DFT results

Nb3WO8 (P1) was studied in r²SCAN, where its density equals 7.06 g/cm³, its energy above competing phases equals 59 meV/atom, its cohesive energy equals 6.76 eV/atom and its states at Fermi level equals 0.33 per eV per atom.
Within r²SCAN, Li2ZrP2 (No. 164) is found to have a density of 3.25 g/cm³, an energy above competing phases of -23 meV/atom, a cohesive energy of 4.21 eV/atom and a states at Fermi level of 0.03 per eV per atom.
molybdenum(VI) oxide (No. 2) was studied in r²SCAN, where its density equals 4.42 g/cm³, its energy above competing phases equals 38 meV/atom and its cohesive energy equals 5.57 eV/atom. When MoO3 (Pnma) is measured, the density is 4.7 g/cm³ (298 K). When MoO3 (orthorhombic, Pnma) is measured, the cohesive energy is 2136 kJ/mol (atomization energy at 0 K).
Within r²SCAN, PbBi2TiO6 (Cmc21) is found to have a formation energy of -1.85 eV per atom.